Computed values

We ran DFT-PBEsol on Re4RuAl3 (P4/mmm) and found that its elastic shear modulus is 137 GPa and its Young's modulus is 350 GPa.

When MgHgSn2P4 (I-4) is calculated with r2SCAN+rVV10, the elastic shear modulus is 30 GPa and the Young's modulus is 79 GPa.

We ran DFT-r2SCAN on MoNb₂Ti (F-43m) and found that its elastic shear modulus is 27 GPa and its Young's modulus is 77 GPa.

Experimentally, Ti0.5Al0.5N (alloy) has a Young's modulus of 450 GPa (film, sputtered coating, approximate value, residual stress -1.5 GPa). When AlN₂Ti (R-3m) is calculated with DFT-r2SCAN, the elastic shear modulus is 209 GPa and the Young's modulus is 502 GPa.